Crystal  Symmetry  System  Theory  Remark  Near-Fermi-level density of states (DOS, window half-width ≈ 0.2 eV) [states/eV per atom]
CoGa3Zr2  -  (10-10) thin film, about 9 Å thick, orientation given in the ordered crystal's axes, with aluminum in place of the outermost gallium  LDA  -  0.902
NNi2Ti6(110) surface  C2/m, monoclinic  film thickness 11.4 Å  HSE  -  0.479
Ag3Au2La3(10-10) surface  P-62m, hexagonal  film thickness 19.3 Å  GGA-PBEsol  doubtful  0.751
MgTiZn  P4/nmm, tetragonal  -  MS-B86bl  -  0.623
SrPtSb  P-6m2  (11-20) surface, 6.8 Å film  LDA  -  0.801
C3Hf2V(10-10) surface  P-3m1, trigonal  film thickness 5.5 Å  GGA-PBEsol  -  0.304
As2Ti6Zn  P-62m, hexagonal  -  HSE  -  0.543
BaPt3  R-3m, rhombohedral  -  optPBE-vdW  -  0.527